First-principles data

gaseous Hf(NHSiH2NHSiH2CH3)(CH3)Cp2 was studied in ωB97X-D3(BJ), where its electric dipole moment equals 1.65 D.
Within r²SCAN+rVV10//rev-vdW-DF2, the reaction Ti(CH3)Cl3(a) → Ti(CH3)Cl2(a) + Cl(a) on Al-terminated γ-TiAl(110) (remark: the same calculation in rev-vdW-DF2 missed its lab check; the slab's lower magnetic state isn't used) is found to have an activation energy from the adsorbed reactant of 0.61 eV and a transition-state energy relative to the gas-phase reactant of -1.89 eV.
A Ga atom (bonded to 4 O; 2.46 Å from the defect) at interstitial H (charge -1; as a hydroxyl; nearest metals Ga at 2.5 Å, Zn at 2.5 Å, In at 2.7 Å, Zn at 3.0 Å and In at 3.1 Å) in amorphous InGaZnO4 of low density (5.24 g/cm³) was studied in LAK on r²SCAN geometries (remark: such values missed their lab check; a learned potential made the glass; it may ionize in a larger cell; metals trap two of the electrons, and in HSE06 such forms are almost never as stable as charge +1; includes a lasting rearrangement of the glass), where its NQCC C_Q for Ga-71 equals -12.9 MHz.
Within ωB97M-V/SMD//B3LYP-D4, the aqueous cleavage of the Si-N bond of SiH(NH2)2-NHSiH3 (a cluster model of hydrogen-rich nitride or polysilazane) by HF with H3O⁺ (3 further explicit waters, etchant at 1 mol/L, its parts already together, associative path) (remark: this method missed its lab check) is found to have a G(INT3, adduct) − G(separated reactants) at 25 °C of -140.5 kJ mol⁻¹, a ΔG(TS4) vs. separated reactants (Si–N cleavage, 25 °C) of -122.6 kJ mol⁻¹ and a ΔG of the product complex vs. separated reactants (25 °C) of -144.8 kJ mol⁻¹.
Bis(cyclopentadienyl)dimethylhafnium adsorbed on a full inhibitor layer of acetic acid (bound by AcOH → C2H3O2* + ½ H2; 7.4 per nm²), less one molecule per cell, on clean W(110) (1.48 nm² periodic slab model) was studied in r²SCAN+rVV10 (remark: not checked against measurements), where its molecular ΔE_ads (negative for binding) equals -0.49 eV.
Within r2SCAN, an unsupported 2.36-nm-thick nanosheet with (001) faces, made of AsNb [I4_1md, tetragonal] (16-atomic-layer slab, asymmetrically terminated, topmost layer Nb) (remark: magnetic here, unlike the bulk, perhaps spuriously) is found to have a relaxed interlayer distance between layers 1 and 2 from the top of 0.762 Å, a relaxed interlayer distance between layers 2 and 3 from the top of 2.009 Å and a relaxed interlayer distance between layers 3 and 4 from the top of 0.979 Å.
The reaction Hf* + 4 F* + 4 HCOOH(g) → Hf vacancy + Hf(HCOO)4(g) + 4 HF(g) at a top Hf atom (originally bonded to 6 F) on HfF4 (100) surface (in-plane supercell area: 1.52 nm2) was studied in ωB97M-V//r²SCAN+rVV10 (remark: r2SCAN+rVV10 missed its lab check on which materials etch), where its overall reaction energy, normalised to the number of atoms removed equals 4.17 eV.
an isolated pair of neutral P and K atoms (lowest electronic state found, spin-unrestricted) was studied in scalar-relativistic r²SCAN, where its ⟨S²⟩(R = 1 Å) equals 0.00, its ⟨S²⟩(R = 1.1 Å) equals 0.00, its ⟨S²⟩(R = 1.2 Å) equals 0.00, its ⟨S²⟩(R = 1.3 Å) equals 0.00, its ⟨S²⟩(R = 1.4 Å) equals 0.00 and its ⟨S²⟩(R = 1.5 Å) equals 0.00.
Sn on Si's site next to interstitial C in diamond cubic Si [Fd-3m] (charge -1, spin 1/2, about Cs symmetry, nucleus: Sn with 4 Si at 2.55 to 2.63 Å, part of the defect, 3.24 Å from the atom with the most spin) was studied in DD-PBE0 on HSE06 geometries (remark: probably depends on the cell's size; the isotropic part lacks core polarization), where its Fermi contact term of the ¹¹⁹Sn hyperfine interaction equals -509 MHz and its A_dip(¹¹⁹Sn) (A∥ = A_iso + 2A_dip) equals 17.2 MHz.
a neutral Rb atom interacting with a neutral Sn atom in vacuum (lowest state found, E_int/Vnn, with Vnn the nuclear repulsion energy) was studied in scalar-relativistic r²SCAN (remark: not checked against measurements), where its screening function of the repulsive pair potential at 0.3 Å equals 0.123, its screening function of the repulsive pair potential at 0.35 Å equals 0.0980, its screening function of the repulsive pair potential at 0.4 Å equals 0.0784, its screening function of the repulsive pair potential at 0.45 Å equals 0.0623, its screening function of the repulsive pair potential at 0.5 Å equals 0.0506 and its screening function of the repulsive pair potential at 0.6 Å equals 0.0349.
A Zn atom (neighbours O at 1.91, 1.95 and 2.02 Å; H at 1.72 Å; nearest metal Zn at 2.98 Å; 1.72 Å from the defect) at an O vacancy holding two H (charge +2; as one H on metal and a hydroxyl; the missing O was bonded to 1 In, 1 Ga and 2 Zn; nearest metals In at 1.8 Å, Zn at 2.0 Å, Zn at 2.2 Å, Ga at 2.4 Å and Zn at 3.6 Å) in amorphous InGaZnO_x (In/Ga/Zn molar ratio 2/1/1) was studied in HSE06 ΔSCF on r²SCAN geometries (remark: not checked against measurements; a learned potential made the glass; without the cell's charged background, about 0.2 eV higher per unit of positive charge), where its Zn 2p core-level binding energy shift relative to the Zn average in the defect-free film equals 0.31 eV.
Within r2SCAN, a Si dangling bond (backed by two N and one O) near the interface of Si2N2O on Si(001) (3.5 Å into the amorphous Si2N2O from interface 1) (remark: one site in one model; one charge is only metastable; the same calculation in HSE06 missed its lab check) is found to have a +1/0 trap level above the silicon valence band edge of -0.82 eV and a 0/-1 trap level above the silicon valence band edge of 1.11 eV.